First-principles data

crystal	system	theory	remark	result
gaseous MoOF⁻	triplet, anion of: fluorooxomolybdenum	B2GP-PLYP-D3(BJ)//ωB97X-D3(BJ)	the singlet is spin-contaminated, so the true gap is probably about twice this	ΔE_elec(singlet − triplet) 0.28 eV
Si in place of one Ti atom 4.0 Å below the Al-terminated Al3Ti(110) surface	Si relaxes off the site	RPBE on rescaled rev-vdW-DF2 geometries	the same calculation in rev-vdW-DF2 missed its lab check on pure metals	Si_Ti defect formation energy with chemical potentials from solid Si and solid Ti 2.01 eV
adsorbate-free Mo (110) facet	surface Mo atom (bonded to H and 10 Mo; level with the adsorbate-free surface's top heavy atom; one of 2 alike) beside the adsorbed product of the step NMe2* → MeN=CH2* + H* (earlier: NMe2 is adsorbed alone), coverage = 0.89/nm2	RPBE ΔSCF on r2SCAN+rVV10 geometries	its lab check passed, but had no case like this; the product may have lower forms	binding energy of the Mo 3d5/2 photoemission line (zero at the Fermi level, calibrated using one measured line) 227.73 eV; Mo 3d5/2 binding energy shift relative to the substrate peak -0.17 eV
amorphous SiO₂ slab bearing 4.1 OH per square nanometer of surface	band of the bend of OH bonded to Si (the highest in wavenumber of 3 such; one mode per cell) at the reacting site after the step O-H* + SiMe3Cl → O-SiMe3* + HCl, in-plane cell area of 1.5 nm²	PBEsol	not checked against measurements; one small patch, and a learned potential made the glass; the product may have lower forms; rough, from few k-points	in-plane infrared intensity Ix + Iy per cell 46 km/mol